Computed values

Formula & Space group & System & Method & Remark & Result & measured \\
\hline
gamma-gallium monoselenide & - & +1.5% biaxial strain parallel to (0001) & rVV10 & - & strain energy 3.452 meV/atom; direction-averaged in-plane stress σ$_{ip}$ (positive for tension) 1.398 GPa & - \\
Cu2GaAlO4 & P-3m1 & +2% biaxial strain in the (0001) plane & MACE-MPA-0 (machine-learned potential) & - & strain energy 7.239 meV/atom; direction-averaged in-plane stress σ$_{ip}$ (positive for tension) 5.162 GPa & - \\
LaLiO$_7$Sb$_2$ & I$\bar{4}$m2 & - & MACE-MPA-0 (machine-learned potential) & without LO-TO splitting & ω$_{max}$(Γ) 763 cm-1 & - \\
Al$_6$As$_6$GaP & R3m & - & MACE-MPA-0 (machine-learned potential) & - & cell volume per atom 23.0 Å³/atom & - \\
delta′-niobium(III) nitride & P6$_3$/mmc & - & AM05 & - & formation energy -1.25 eV/atom & NbN (phase not stated): formation enthalpy -56.2 kcal/mol (298 K) \\
GaIn$_3$S$_4$ & P3m1 & - & PBEsol+D3 & - & calculated energy gap 0.79 eV & - \\
AlO$_6$Sc$_3$ & R$\bar{3}$ & - & r²SCAN & - & cell volume per atom 10.9 Å³/atom & - \\
MoO$_6$Te & P4/mmm & at 2.5 gigapascals & MS2 & - & cell volume per atom 13.3 Å³/atom & - \\
Hg$_2$SSe & R$\bar{3}$m & cell parameters taken from Pb$_2$SSe & revPBE & - & electronic DOS in a window of about ±0.2 eV centered on the Fermi energy 0.581 states/eV per atom; Fermi velocity averaged over the Fermi surface 3.714 10⁵ m/s & - \\
GeSiTi$_2$ & P$\bar{6}$m2 & - & LDA & - & Fermi velocity averaged over the Fermi surface 3.009 10⁵ m/s & - \\
In2PAs & R3m & -2.4% biaxial strain in the (0001) plane & PW91 & doubtful: it includes the strain energy of another functional's geometry & strain energy 9.994 meV/atom & - \\
R8 elemental silicon & - & +1% biaxial strain parallel to (0001), zero out-of-plane strain & SCC-DFTB (tight binding) & - & calculated lowest direct bandgap 0.800 eV & unstrained Si (phase not stated): smallest direct gap 3.4 eV (4 K) \\
Al$_2$As$_3$Ga & I$\bar{4}$m2 & +2% biaxial strain parallel to (001), zero out-of-plane strain & GGA-PBE & without LO-TO splitting & ω$_{max}$(Γ) 358 cm-1 & - \\
MgO$_4$SiZn & Imma & - & MACE-MPA-0 (machine-learned potential) & - & formation energy -2.48 eV/atom & - \\
Fe$_3$MnNi$_4$ & I4/mmm & uniaxially strained by +1.5% along [001] & MACE-MPA-0 (machine-learned potential) & - & cell volume per atom 11.5 Å³/atom & - \\
PbTe$_2$Zn & P$\bar{6}$m2 & - & HSE06 & - & calculated lowest direct bandgap 0.979 eV & - \\
CuPt$_2$ & I4/mmm & cell parameters taken from Co$_2$Cu & RPBE & - & electronic DOS in a window of about ±0.2 eV centered on the Fermi energy 0.910 states/eV per atom; Fermi velocity averaged over the Fermi surface 4.537 10⁵ m/s & - \\
rhombohedral AlBiFe2O6 & R3, no. 146 & - & GGA-PBEsol & - & average electron effective mass 1.64 m_0 & - \\
Ge2ZrSiO6 & Pmm2 & - & LDA & - & calculated lowest direct bandgap 2.259 eV & - \\
PtNiGeSi & Pm & - & LDA & doubtful: it includes the strain energy of another functional's geometry & formation energy -0.54 eV/atom & - \\
Ag$_4$As$_2$Na & R$\bar{3}$m & - & GGA-PBEsol & - & density 7.354 g/cm³; mean nearest-neighbor separation 2.712 angstrom; lattice parameter along the a axis 4.459 angstrom; c 23.77 angstrom; average As-site bond length (10 nearest neighbors) 2.904 angstrom & - \\
cadmium monoxide & P4$_2$/mnm & - & MACE-MPA-0+D3(BJ) (machine-learned potential) & - & polycrystalline shear modulus in the Voigt-Reuss-Hill approximation 14.48 GPa; Young's modulus (Voigt–Reuss–Hill average) 41.08 GPa; energy relative to zinc blende 16.23 meV/atom; Poisson's ratio (Hill) 0.419 & - \\
Cd$_3$HgS$_2$Se$_2$ & P3m1 & cell parameters taken from HgZn$_3$S$_2$Se$_2$ & GGA-PBEsol & - & calculated energy gap 0.41 eV & - \\
Au2Ag3Pd3In2 & Pm & Pm order with 58% unlike pairs & PET-OMAD-S (machine-learned potential) & - & formation energy -0.08 eV/atom & - \\
N$_8$Si$_3$Zr$_3$ & P$\bar{6}$ & - & GGA-PBE & - & density 4.022 g/cm³; mean nearest-neighbor separation 1.843 angstrom; lattice parameter along the a axis 8.407 angstrom; c 3.170 angstrom; average Zr-site bond length (4 nearest neighbors) 2.049 angstrom & - \\
Al$_{10}$Co$_2$Cu$_2$Ir & P4mm & - & PET-OMAD-S (machine-learned potential) & - & cell volume per atom 15.5 Å³/atom & - \\
CrMoO$_6$Sr$_2$ & P$\bar{1}$ & - & PBE+U & - & magnetic moment per atom 0.20 μB/atom & - \\
Al$_8$CuIr$_2$Pt & C222 & uniaxially strained by +1.2% along [001] & GGA-PBEsol & - & longest Pt bond length in the first coordination shell 2.609 angstrom; average transverse strain -0.386 % & - \\
HfS$_8$Zr$_3$ & P$\bar{4}$3m & - & GGA-PBEsol & - & cell volume per atom 19.9 Å³/atom & - \\
Ba$_3$HfO$_9$Zr$_2$ & P$\bar{3}$m1 & - & SevenNet-l3i5 (machine-learned potential) & - & elastic stiffness constant C$_{44}$ 99.09 GPa; Poisson's ratio (Hill) 0.249; polycrystalline P-wave velocity 6.405 km/s; S-wave velocity of the polycrystalline material 3.703 km/s; θ$_D$ from elastic constants 493.8 K & - \\
CaCdCl4 & P2/m & - & PBE+D3(BJ) & without LO-TO splitting & ω$_{max}$(Γ) 262 cm-1 & - \\
Mo4S3Se2Te3 & Pm & - & PET-OMAD-S+D3(BJ) (machine-learned potential) & - & compression modulus 70 GPa & - \\